First-principles data

With r2SCAN meta-GGA, we obtain for Ir3Ga4 [R-3m] a bulk modulus of 201 GPa. With r2SCAN meta-GGA, we obtain for BaCa2YPd [P4/mmm] a shear modulus of 15.3 GPa, a Young's modulus of 39.1 GPa, a Poisson ratio of 0.28, a density of 3.65 g/cm³, a hydrostatic bulk modulus of 29.2 GPa and a universal anisotropy index of 0.31. With r2SCAN meta-GGA, we obtain for SrCa2 [I4/mmm] an absorption of a small sphere in water (400 to 700 nm) of 85 μm²/μm³ and an absorption of a small sphere in water (700 to 1350 nm) of 6.3 μm²/μm³. Calculations on KTl2WCl8 [P2/m] with r²SCAN+U+rVV10 yield an electron mass (at 7° from a) of 1.3 m_e, an electron mass (at 7° from the normal to the ab plane) of 4.8 m_e and an electron mass (along b) of 6.0 m_e.